First-principles data

When a Si dangling bond (backed by three Si) near the interface of HfO2/SiO2 on Si(001) (0.6 Å into the Si from interface 4, the lower (001) face of Si against SiO2, total charge 0, reaction: Si• + HF → Si-F + H) is calculated with LC-ωPBE (remark: one path at one site in one model; the released atom ends up bonded, not free; not checked against measurements), the transition-state energy relative to the isolated neutral dangling bond and gas-phase HF is 1.56 eV, the final-state energy relative to the isolated neutral dangling bond and gas-phase HF is 0.04 eV and the reaction energy for infinitely separated reactants and products is 0.44 eV.
When a germanium dangling bond back-bonded to three germanium atoms near the interface of GeO₂ with Ge(001) (1.5 Å into the Ge from interface 2, total charge 0, reaction: Ge• + HF → Ge-F + H) is calculated with r2SCAN meta-GGA (remark: one path at one site in one model; the released atom ends up bonded, not free; more than one step, with one saddle converged; not checked against measurements), the transition-state energy relative to the isolated neutral dangling bond and gas-phase HF is 1.05 eV.
We ran r2SCAN+rVV10 on a Ga DB backed by three N atoms near the interface of SiO₂ with the polar faces of GaN (0.7 Å into the GaN from interface 1, the Ga face, (0001), of GaN against SiO2, total charge 0, reaction: among the atoms of Ga• + HF, a step that breaks Ga-O, Ga-F, Ga-O and O-H and forms Ga-F and H-H) (remark: one path at one site in one model; a more direct path may be much lower; may include a change elsewhere in the stack; more than one step, with one saddle converged; not checked against measurements) and found that its transition-state energy relative to the isolated neutral dangling bond and gas-phase HF is -0.15 eV.